First-principles data

a short-circuited Cu(001)/PbZr$_{0.5}$Ti$_{0.5}$O$_3$(001)/Cu(001) capacitor with a tetragonal P4mm film (17 cation planes thick, ending in (Zr,Ti)O2, ordered alloy, fcc Cu strained to fit the film, abrupt single-domain model, at the interface that the polarization points toward) was studied in r2SCAN+rVV10 (remark: not checked against measurements), where its number of contacts per unit area between film Zr and electrode Cu atoms equals 15.7 per nm², its minimum Zr(film)–Cu(electrode) interatomic distance d$_{min}$ equals 2.57 Å, its mean contact distance d(Zr_film–Cu_electrode) equals 3.21 Å, its number of contacts per unit area between film Ti and electrode Cu atoms equals 12.6 per nm², its minimum Ti(film)–Cu(electrode) interatomic distance d$_{min}$ equals 2.89 Å and its mean contact distance d(Ti_film–Cu_electrode) equals 2.93 Å.